Simulation summary

r²SCAN molecular dynamics gives one impact of a neutral 35 eV Ar atom on Cl/Si(100)-(2×1) (two Cl per dimer, one on each atom) (incident along the normal, aimed at a point 0.1 Å from the highest Si atom, on a line that passes 0.75 Å from Cl 1.9 Å above the top and 0.10 Å from Si at the top, slab at 0 K, depths below the host's highest atom, negative above it) (remark: one trajectory, not a mean) a distance of the incident particle from the nearest target atom 1 fs into the simulation of 3.65 Å, a distance of the incident particle from the nearest target atom 6 fs into the simulation of 3.02 Å, a distance of the incident particle from the nearest target atom 11 fs into the simulation of 2.40 Å, a distance of the incident particle from the nearest target atom 16.2 fs into the simulation of 1.84 Å, a distance of the incident particle from the nearest target atom 21.1 fs into the simulation of 1.58 Å and a distance of the incident particle from the nearest target atom 22.6 fs into the simulation of 1.59 Å.
r²SCAN molecular dynamics gives one impact of a neutral 50 eV Ar atom on a-SiO2 with 1.4 free OH/nm² (incident at 75° from the normal, on a line that passes 1.57 Å from O 0.6 Å below the top and 1.87 Å from O 0.4 Å below the top, slab at 0 K, depths below the host's highest atom, negative above it) (remark: one trajectory, not a mean; a learned potential made the glass) a distance of the incident particle from the nearest target atom 0.8 fs into the simulation of 3.37 Å, a distance of the incident particle from the nearest target atom 5 fs into the simulation of 3.16 Å, a distance of the incident particle from the nearest target atom 9.2 fs into the simulation of 3.07 Å, a distance of the incident particle from the nearest target atom 13.4 fs into the simulation of 2.59 Å, a distance of the incident particle from the nearest target atom 17.6 fs into the simulation of 2.13 Å and a distance of the incident particle from the nearest target atom 21.9 fs into the simulation of 1.86 Å.
r²SCAN molecular dynamics predicts that one impact of a neutral 25 eV He atom on bare W(100) (incident along the normal, on a line that passes 0.46 Å from W at the top and 1.80 Å from W 1.5 Å below the top, slab at 0 K, depths below the host's highest atom, negative above it) (remark: one trajectory, not a mean) has a distance of the incident particle from the nearest target atom 13 fs into the simulation of 2.21 Å, a distance of the incident particle from the nearest target atom 16.9 fs into the simulation of 2.63 Å, a distance of the incident particle from the nearest target atom 20.8 fs into the simulation of 2.76 Å, a distance of the incident particle from the nearest target atom 22.7 fs into the simulation of 3.05 Å and a distance of the incident particle from the nearest target atom 26.6 fs into the simulation of 3.89 Å.
r²SCAN molecular dynamics predicts that one impact of a neutral 50 eV Ar atom on clean (-111) surface of monoclinic HfO2 (normal incidence, impact parameters 0.80 Å to O (1.2 Å deep) and 1.59 Å to Hf (1.2 Å deep), slab at 0 K, depth measured from the topmost host atom, positive inward) (remark: one trajectory, not a mean) has a distance of the incident particle from the nearest target atom 25.2 fs into the simulation of 1.59 Å, a distance of the incident particle from the nearest target atom 30.4 fs into the simulation of 1.83 Å, a distance of the incident particle from the nearest target atom 79.3 fs into the simulation of 2.15 Å, a distance of the incident particle from the nearest target atom 173.9 fs into the simulation of 2.41 Å, a distance of the incident particle from the nearest target atom 244.6 fs into the simulation of 2.18 Å and a distance of the incident particle from the nearest target atom 384.7 fs into the simulation of 2.17 Å.
r²SCAN molecular dynamics gives one impact of a neutral 25 eV O atom on Cu(111) without adsorbates (arriving at 90° to the surface plane, directed at a point 0.1 Å from the highest copper atom, line of approach 0.10 Å from top Cu and 1.36 Å from Cu 2.1 Å down from the top, target at 0 K, depths beneath the host's outermost atom, negative toward the vacuum) (remark: one trajectory, not a mean) a distance of the incident particle from the nearest target atom 24.8 fs into the simulation of 2.99 Å.
r²SCAN molecular dynamics gives one impact of a neutral 14.3 eV Xe atom on bare Pt(111) (incident at 45° from the normal, on a line that passes 1.40 Å from Pt at the top and 1.12 Å from Pt at the top, slab at 0 K, depths below the host's highest atom, negative above it) (remark: one trajectory, not a mean) a distance of the incident particle from the nearest target atom 1.3 fs into the simulation of 4.42 Å, a distance of the incident particle from the nearest target atom 16.5 fs into the simulation of 3.90 Å, a distance of the incident particle from the nearest target atom 30.6 fs into the simulation of 3.47 Å, a distance of the incident particle from the nearest target atom 44.8 fs into the simulation of 3.13 Å, a distance of the incident particle from the nearest target atom 59 fs into the simulation of 2.80 Å and a distance of the incident particle from the nearest target atom 73.7 fs into the simulation of 2.42 Å.
r²SCAN molecular dynamics gives one impact of a neutral 25 eV Ar atom on free sheet of graphene (perpendicular impact on a slab at 0 K, lateral offsets of 1.10 and 1.11 Å from two uppermost C atoms, depth positive below the highest host atom and negative above) (remark: one trajectory, not a mean) a distance of the incident particle from the nearest target atom 1.2 fs into the simulation of 3.40 Å, a distance of the incident particle from the nearest target atom 7.1 fs into the simulation of 2.80 Å, a distance of the incident particle from the nearest target atom 13.2 fs into the simulation of 2.24 Å, a distance of the incident particle from the nearest target atom 20.2 fs into the simulation of 1.85 Å, a distance of the incident particle from the nearest target atom 22 fs into the simulation of 1.83 Å and a distance of the incident particle from the nearest target atom 48.9 fs into the simulation of 2.91 Å.